Calculated properties

Task: estimate the DFT (LDA) result for a sheet of ZrSn2S6 [C2/m] (1 layer).
Answer: electron affinity (EA) 6.0 eV

Task: estimate the DFT (LDA) result for the (11-20) surface plane of ScGa2InN4 [P3m1] (8.4 Å film).
Answer: electron affinity (EA) 3.7 eV

Q: What does PBE+D3(BJ) give for the (11-20) surface plane of ZnCdMg2O4 [R-3m] (6.1 Å film)?
A: The electron affinity (EA) is 4.2 eV.

Q: What does MS2 give for the (111) surface of Li2O [Fm-3m] (5.3 Å film)?
A: The electron affinity (EA) is 0.9 eV.

Q: What does r²SCAN+D3(BJ) give for a sheet of ZrSnS2Se2 [Pm] (2 layers) (remark: doubtful: the smearing may have much effect on the result)?
A: The electron affinity (EA) is 6.4 eV.

Task: estimate the PBE+D3(BJ) result for a sheet of HfZr3Se8 [P-3m1] (1 layer).
Answer: electron affinity (EA) 5.1 eV

Q: What does DFT-PBE give for the (100) surface of LaYV2O8 [I-4m2] (10.9 Å film)?
A: The electron affinity (EA) is 4.3 eV.

Task: estimate the HSEsol result for the (010) surface of ScCu2InO4 [C2/m] (8.1 Å film).
Answer: electron affinity (EA) 3.2 eV

Task: estimate the DFT (LDA) result for the (0001) surface plane of β-Si3N4 (4.3 Å film).
Answer: electron affinity (EA) 4.8 eV
When Si3N4 (amorphous) is measured, the electron affinity is 2.1 eV.

Task: estimate the DFT-PBEsol result for the (11-20) surface plane of ordered Ga0.4Al0.6As [R3m] (4.1 Å film).
Answer: electron affinity (EA) 3.6 eV

Task: estimate the optB88-vdW result for a two-dimensional crystal of ordered GeS0.5Se0.5 [Pmc21] (1 layer).
Answer: electron affinity (EA) 3.5 eV

Q: What does PBE+D3 give for the (10-10) surface plane of wurtzite AlN [P63mc] (8.1 Å film)?
A: The electron affinity (EA) is 2.9 eV.
Experimentally, AlN (P63mc) has an electron affinity of 1.9 eV.

Task: estimate the DFT-PBE result for the (001) surface of rutile GeO2 [P42/mnm] (7.2 Å film).
Answer: electron affinity (EA) 6.3 eV

Task: estimate the DFT (LDA) result for a two-dimensional crystal of ε-GaSe (2 layers).
Answer: electron affinity (EA) 4.4 eV
Experimentally, GaSe (phase not stated) has an electron affinity of 3.35 eV.

Task: estimate the DFT-PBEsol result for the (010) surface of GaAlS3 [Cc] (6.4 Å film).
Answer: electron affinity (EA) 3.8 eV

Q: What does rev-vdW-DF2 give for a two-dimensional crystal of alpha-PbO [P4/nmm] (2 layers)?
A: The electron affinity (EA) is 2.5 eV.